Computed values

| Crystal | Space group | Theory | E_f [eV/atom] |
|---|---|---|---|
| LaRu₂Cd₂B | P4/mmm | PET-MAD-S 1.6 (machine-learned potential) | -0.20 |
| Cr₃AlN | Pm3̄m | DFT-PBEsol | -0.39 |